We ran DD-r2SCANH with spin-orbit coupling on ScLi3Br6 [C2] and found that its calculated band gap is 5.64 eV. When CuAgF5 [P-1] is calculated with r²SCAN, the calculated band gap is 0.46 eV. We ran HSE06 on Ba2SiP4 [I-42d] and found that its calculated band gap is 1.53 eV. We ran r²SCAN on Ga4CoY [Pmma] and found that its calculated band gap is 0.00 eV. We ran rev-vdW-DF2 on BeHfC [P63/mmc] and found that its calculated band gap is 0.00 eV. We ran HSE06 on MgPb2F6 [I4/mmm] and found that its calculated band gap is 6.12 eV. We ran HSE06 on NaBrF2 [I-42d] and found that its calculated band gap is 3.99 eV. When Re2C [P63/mmc] is calculated with r²SCAN, the calculated band gap is 0.00 eV. We ran PBE on Ta3B4 [Immm] and found that its calculated band gap is 0.00 eV. We ran r²SCAN on W2LiBO8 [P21] and found that its calculated band gap is 2.14 eV. When Li3BN2 [I-42d] is calculated with HSE06, the calculated band gap is 4.56 eV. When KPF6 [R-3m] is calculated with r2SCAN0, the calculated band gap is 11.53 eV. We ran HSE06 with spin-orbit coupling on CsSrBi [P4/nmm] and found that its calculated band gap is 1.01 eV. When TaTi2S6 [P-31m] is calculated with r2SCAN+rVV10, the calculated band gap is 0.00 eV. We ran r2SCAN+U on CrCaNaF6 [P-31c] and found that its calculated band gap is 4.22 eV. We ran r2SCAN+U+rVV10 on Mn5Cl8 [R-3m] and found that its calculated band gap is 0.00 eV.